Simulation summary

Ba2MoCuN (P4/mmm) was studied in MACE-MPA-0 (machine-learned potential), where its elastic constant C44 equals 18.27 GPa, its Poisson's ratio (Hill average) equals 0.266, its longitudinal speed of sound in a polycrystal equals 3.739 km/s, its transverse speed of sound in a polycrystal equals 2.113 km/s and its elastic Debye temperature equals 234.1 K. Within SevenNet-0 (machine-learned potential), Ag5In (P-62m) is found to have an elastic constant C44 of 13.62 GPa, a Poisson's ratio (Hill average) of 0.415, a longitudinal speed of sound in a polycrystal of 3.315 km/s, a transverse speed of sound in a polycrystal of 1.260 km/s and an elastic Debye temperature of 160.3 K. Within GGA-PBEsol, Mg4VO5 (I4/m) (remark: not the ground state) is found to have an elastic constant C44 of 115.8 GPa, a largest spin moment on one atom of 2.276 μB, a Poisson's ratio (Hill average) of 0.212, a longitudinal speed of sound in a polycrystal of 8.989 km/s, a transverse speed of sound in a polycrystal of 5.431 km/s and an elastic Debye temperature of 845.6 K. Sr3PbTe4 (P4/mmm) was studied in SevenNet-0 (machine-learned potential), where its elastic constant C44 equals 9.98 GPa, its Poisson's ratio (Hill average) equals 0.284, its longitudinal speed of sound in a polycrystal equals 3.088 km/s, its transverse speed of sound in a polycrystal equals 1.696 km/s and its elastic Debye temperature equals 167.9 K. Within PET-MAD-S 1.6 (machine-learned potential), Mg4HgO5 (I4/m) is found to have an elastic constant C44 of 104.6 GPa, a Poisson's ratio (Hill average) of 0.255, a longitudinal speed of sound in a polycrystal of 6.601 km/s, a transverse speed of sound in a polycrystal of 3.788 km/s and an elastic Debye temperature of 572.0 K. Within MACE-MPA-0 (machine-learned potential), ZrTa2GaC2 (P63mc) is found to have an elastic constant C44 of 125.0 GPa, a Poisson's ratio (Hill average) of 0.258, a longitudinal speed of sound in a polycrystal of 5.641 km/s, a transverse speed of sound in a polycrystal of 3.220 km/s and an elastic Debye temperature of 443.7 K. Within SevenNet-l3i5 (machine-learned potential), NiCuAs (P4/nmm) (remark: doubtful: it relaxed to a cell whose proportions differ from the given one's by over 8%) is found to have an elastic constant C44 of 17.12 GPa, a Poisson's ratio (Hill average) of 0.417, a longitudinal speed of sound in a polycrystal of 4.528 km/s, a transverse speed of sound in a polycrystal of 1.707 km/s and an elastic Debye temperature of 241.7 K. HfZn3 (Pm-3m) was studied in GGA-PBEsol, where its elastic constant C44 equals 82.97 GPa, its Poisson's ratio (Hill average) equals 0.312, its longitudinal speed of sound in a polycrystal equals 4.301 km/s, its transverse speed of sound in a polycrystal equals 2.248 km/s and its elastic Debye temperature equals 299.5 K. Within PET-OMAD-S (machine-learned potential), AuAgSn (P4/nmm) is found to have an elastic constant C44 of 18.39 GPa and a Poisson's ratio (Hill average) of 0.444. Within PET-OMAD-S (machine-learned potential), Al7P4Sb3 (R3m) is found to have an elastic constant C44 of 29.16 GPa, a Poisson's ratio (Hill average) of 0.292, a Vickers hardness (empirical estimate) of 4.791 GPa, a longitudinal speed of sound in a polycrystal of 5.657 km/s, a transverse speed of sound in a polycrystal of 3.067 km/s and an elastic Debye temperature of 354.0 K. Within SevenNet-0 (machine-learned potential), LaY2Cu (P4/mmm) is found to have an elastic constant C44 of 8.38 GPa, a Poisson's ratio (Hill average) of 0.394, a longitudinal speed of sound in a polycrystal of 3.326 km/s, a transverse speed of sound in a polycrystal of 1.391 km/s and an elastic Debye temperature of 153.4 K. Within PET-MAD-S 1.6 (machine-learned potential), Sn8S3Se4Te (R3m) is found to have an elastic constant C44 of 24.02 GPa, a Poisson's ratio (Hill average) of 0.265, a longitudinal speed of sound in a polycrystal of 3.007 km/s, a transverse speed of sound in a polycrystal of 1.700 km/s and an elastic Debye temperature of 186.4 K. RuCoNiAl3 (P4mm) was studied in MACE-MPA-0 (machine-learned potential), where its elastic constant C44 equals 111.5 GPa, its Poisson's ratio (Hill average) equals 0.263, its longitudinal speed of sound in a polycrystal equals 6.850 km/s, its transverse speed of sound in a polycrystal equals 3.886 km/s and its elastic Debye temperature equals 554.8 K. thallium lead iodide (R-3) was studied in PET-OMat-S (machine-learned potential), where its elastic constant C44 equals 4.35 GPa, its Poisson's ratio (Hill average) equals 0.377, its longitudinal speed of sound in a polycrystal equals 1.771 km/s, its transverse speed of sound in a polycrystal equals 0.786 km/s and its elastic Debye temperature equals 72.36 K. Within vdW-DF-C09, MgBi2O6 (P-31m) is found to have an elastic constant C44 of 49.74 GPa, a Poisson's ratio (Hill average) of 0.308, a longitudinal speed of sound in a polycrystal of 4.654 km/s, a transverse speed of sound in a polycrystal of 2.450 km/s and an elastic Debye temperature of 344.7 K. Within PET-MAD-S 1.6 (machine-learned potential), Mo2Al3 (P4/m) is found to have an elastic constant C44 of 129.4 GPa, a Poisson's ratio (Hill average) of 0.264, a longitudinal speed of sound in a polycrystal of 6.746 km/s, a transverse speed of sound in a polycrystal of 3.822 km/s and an elastic Debye temperature of 512.0 K. Within SevenNet-0+D3(BJ) (machine-learned potential), Zn2SeCl2 (P-3m1) is found to have an elastic constant C44 of 8.36 GPa and a Poisson's ratio (Hill average) of 0.320. HfRhPtAl (I-4m2) was studied in PET-OMat-S (machine-learned potential), where its elastic constant C44 equals 70.02 GPa and its Poisson's ratio (Hill average) equals 0.403. Within MACE-MPA-0 (machine-learned potential), TiAuAl (P-62m) is found to have an elastic constant C44 of 67.27 GPa, a Poisson's ratio (Hill average) of 0.337, a longitudinal speed of sound in a polycrystal of 4.771 km/s, a transverse speed of sound in a polycrystal of 2.365 km/s and an elastic Debye temperature of 308.9 K. Within PET-OMAD-S (machine-learned potential), CaHfN2 (R-3m) is found to have an elastic constant C44 of 122.8 GPa, a Poisson's ratio (Hill average) of 0.180, a longitudinal speed of sound in a polycrystal of 6.620 km/s, a transverse speed of sound in a polycrystal of 4.136 km/s and an elastic Debye temperature of 581.2 K. Within PET-OMat-S (machine-learned potential), ZrAsP (P4/nmm) is found to have an elastic constant C44 of 35.96 GPa, a Poisson's ratio (Hill average) of 0.291, a longitudinal speed of sound in a polycrystal of 5.467 km/s, a transverse speed of sound in a polycrystal of 2.967 km/s and an elastic Debye temperature of 376.6 K. Within SG4, Sr3SbBr3 (Pm-3m) is found to have an elastic constant C44 of 11.08 GPa, a Poisson's ratio (Hill average) of 0.244, a longitudinal speed of sound in a polycrystal of 3.546 km/s, a transverse speed of sound in a polycrystal of 2.062 km/s and an elastic Debye temperature of 204.6 K. Within PET-OMat-S (machine-learned potential), InGa5AlP7 (R3m) is found to have an elastic constant C44 of 40.04 GPa, a Poisson's ratio (Hill average) of 0.246, a Vickers hardness (empirical estimate) of 6.772 GPa, a longitudinal speed of sound in a polycrystal of 5.859 km/s, a transverse speed of sound in a polycrystal of 3.400 km/s and an elastic Debye temperature of 403.2 K. Within PET-OMat-S (machine-learned potential), MgCd2InPd6Si2 (R3m) is found to have an elastic constant C44 of 35.03 GPa, a highest zone-centre vibration of the computed cell of 388.9 cm⁻¹, a Poisson's ratio (Hill average) of 0.342, a longitudinal speed of sound in a polycrystal of 4.547 km/s, a transverse speed of sound in a polycrystal of 2.230 km/s and an elastic Debye temperature of 291.0 K.